Within scalar-relativistic Hartree-Fock, an isolated neutral In–Re atom pair (lowest state found, E(AB) − E(A) − E(B)) (remark: not checked against measurements) is found to have an interatomic potential at 0.4 Å of 8139.4 eV, an interatomic potential at 0.45 Å of 5622.7 eV, an interatomic potential at 0.5 Å of 4002.6 eV, an interatomic potential at 0.6 Å of 2185.8 eV, an interatomic potential at 0.7 Å of 1256.0 eV and an interatomic potential at 0.8 Å of 738.4 eV.

Within scalar-relativistic CCSD(T), an isolated neutral He–Al atom pair (lowest state found, E(AB) − E(A) − E(B)) (remark: not checked against measurements) is found to have an interatomic potential at 1.2 Å of 4.508 eV, an interatomic potential at 1.3 Å of 3.164 eV, an interatomic potential at 1.4 Å of 2.301 eV, an interatomic potential at 1.5 Å of 1.726 eV, an interatomic potential at 1.6 Å of 1.324 eV and an interatomic potential at 1.8 Å of 0.805 eV.

an isolated pair of neutral Nb atoms (lowest electronic state found, relative to the separate atoms) was studied in scalar-relativistic MP2 (remark: not checked against measurements), where its interatomic potential at 1.1 Å equals 107.0 eV, its interatomic potential at 1.2 Å equals 61.93 eV and its interatomic potential at 1.3 Å equals 33.89 eV.

Within scalar-relativistic r2SCAN, an isolated pair of neutral S and Ag atoms (lowest electronic state found, relative to the separate atoms) (remark: not checked against measurements) is found to have an interatomic potential at 0.6 Å of 793.5 eV, an interatomic potential at 0.7 Å of 483.1 eV, an interatomic potential at 0.8 Å of 289.9 eV, an interatomic potential at 0.9 Å of 173.5 eV, an interatomic potential at 1 Å of 105.9 eV and an interatomic potential at 1.1 Å of 66.02 eV.

Within scalar-relativistic ωB97M-V, an isolated neutral B–Mn atom pair (lowest state found, E(AB) − E(A) − E(B)) (remark: not checked against measurements) is found to have an interatomic potential at 0.1 Å of 9060.0 eV, an interatomic potential at 0.125 Å of 6343.1 eV, an interatomic potential at 0.15 Å of 4654.5 eV, an interatomic potential at 0.2 Å of 2704.8 eV, an interatomic potential at 0.25 Å of 1675.1 eV and an interatomic potential at 0.3 Å of 1094.3 eV.

an isolated pair of neutral He and Bi atoms (lowest electronic state found, relative to the separate atoms) was studied in scalar-relativistic PBE0 (remark: not checked against measurements; lacks spin-orbit coupling, which matters here), where its interatomic potential at 2 Å equals 1.508 eV, its interatomic potential at 2.2 Å equals 0.855 eV, its interatomic potential at 2.4 Å equals 0.483 eV, its interatomic potential at 2.6 Å equals 0.271 eV, its interatomic potential at 2.8 Å equals 0.151 eV and its interatomic potential at 3 Å equals 0.083 eV.

Within scalar-relativistic PBE0, an isolated pair of neutral Sc and W atoms (lowest electronic state found, relative to the separate atoms) (remark: not checked against measurements; lacks spin-orbit coupling, which matters here) is found to have an interatomic potential at 1.6 Å of 4.686 eV, an interatomic potential at 1.8 Å of 0.017 eV and an interatomic potential at 2 Å of -1.297 eV.

Within scalar-relativistic PBE0, an isolated pair of neutral Br and Tl atoms (lowest electronic state found, relative to the separate atoms) (remark: not checked against measurements; lacks spin-orbit coupling, which matters here) is found to have an interatomic potential at 1.1 Å of 155.5 eV, an interatomic potential at 1.2 Å of 100.4 eV, an interatomic potential at 1.3 Å of 65.44 eV, an interatomic potential at 1.4 Å of 42.66 eV, an interatomic potential at 1.5 Å of 27.47 eV and an interatomic potential at 1.6 Å of 17.19 eV.

an isolated neutral O–Ne atom pair (lowest state found, E(AB) − E(A) − E(B)) was studied in scalar-relativistic Hartree-Fock (remark: not checked against measurements), where its interatomic potential at 0.07 Å equals 10412.8 eV, its interatomic potential at 0.1 Å equals 6190.0 eV, its interatomic potential at 0.125 Å equals 4338.3 eV, its interatomic potential at 0.15 Å equals 3189.4 eV, its interatomic potential at 0.2 Å equals 1921.7 eV and its interatomic potential at 0.25 Å equals 1264.3 eV.

an isolated pair of neutral Cl and Y atoms (lowest electronic state found, relative to the separate atoms) was studied in scalar-relativistic PBE0 (remark: not checked against measurements), where its interatomic potential at 1.1 Å equals 82.80 eV, its interatomic potential at 1.2 Å equals 55.61 eV, its interatomic potential at 1.3 Å equals 37.02 eV, its interatomic potential at 1.4 Å equals 23.43 eV, its interatomic potential at 1.5 Å equals 14.10 eV and its interatomic potential at 1.6 Å equals 7.597 eV.

Within scalar-relativistic PBE0, an isolated neutral S–Re atom pair (lowest state found, E(AB) − E(A) − E(B)) (remark: not checked against measurements) is found to have an interatomic potential at 0.6 Å of 908.6 eV, an interatomic potential at 0.7 Å of 536.5 eV, an interatomic potential at 0.8 Å of 327.7 eV and an interatomic potential at 0.9 Å of 201.5 eV.

Within scalar-relativistic PBE0, an isolated pair of neutral C and Co atoms (lowest electronic state found, relative to the separate atoms) (remark: not checked against measurements) is found to have an interatomic potential at 0.1 Å of 11469.5 eV, an interatomic potential at 0.125 Å of 7984.4 eV, an interatomic potential at 0.15 Å of 5806.7 eV, an interatomic potential at 0.2 Å of 3312.2 eV, an interatomic potential at 0.25 Å of 2034.0 eV and an interatomic potential at 0.3 Å of 1330.8 eV.